HSE run on W₃NbSi₈ (P4/mmm), neutral W vacancy defect (VW) (site 2 of 2), 48-atom host supercell finished: near-Fermi-level density of states (DOS, window half-width ≈ 0.4 eV) = 0.177 states/eV per atom
GGA-PBEsol run on TiHf5NbC7 (Cm), N substituting for C (site 2 of 7), 1 in 21 finished: near-Fermi-level density of states (DOS, window half-width ≈ 0.4 eV) = 0.209 states/eV per atom
MGGAC run on In₂AuPd₅ (I4/mmm), neutral In antisite on the Pd site (InPd) (next to 4 In and 8 Pd), 32-atom host supercell (remark: doubtful) finished: near-Fermi-level density of states (DOS, window half-width ≈ 0.4 eV) = 0.256 states/eV per atom
r²SCAN run on FeCo2Pd3 (Cm) finished: near-Fermi-level density of states (DOS, window half-width ≈ 0.4 eV) = 0.826 states/eV per atom, near-EF spin polarization = -64.93 %, largest atomic spin magnetic moment = 3.112 μB